Q: What does DLPNO-CCSD(T)/CBS//B3LYP-D4 plus ωB97M-V/SMD solvation give for aqueous In-P scission with OH⁻ as the etching species (In(OH)2(H2O)-PH2 cluster for InP) (2 further explicit waters, etchant at 1 mol/L, hydrolysis) (remark: this method missed its lab check; includes the metal's uptake of water; the metal may hold too few waters)?
A: The Gibbs energy change ΔG for forming the prereaction complex from the separated reactants at 25 °C is -47.8 kJ/mol, the relative free energy of transition state 1 from the separated reactants, In–P dissociation, 25 °C is 60.8 kJ/mol, the Gibbs energy of the intermediate relative to the separated reactants, with the bond broken and no new group other than water on the metal, 25 °C is 46.4 kJ/mol, the Gibbs free energy of the second transition state (H transfer) relative to the separated reactants at 25 °C is 54.3 kJ/mol and the G_rel of the product complex (25 °C, reference: infinitely separated reactants) is -16.3 kJ/mol.